Calculated properties

Crystal  System  Method  Remark  ¹⁷O C_Q [MHz]
amorphous InGaZnO4  O atom (bonded to 1 In, 1 Ga and 2 Zn; 3.00 Å from the defect) at interstitial H (charge +1; as a hydroxyl; nearest metals Zn at 2.3 Å, Ga at 2.5 Å, Zn at 2.6 Å, Ga at 2.7 Å and Zn at 3.4 Å)  LAK on r2SCAN geometries  such values missed their lab check; a learned potential made the glass  3.21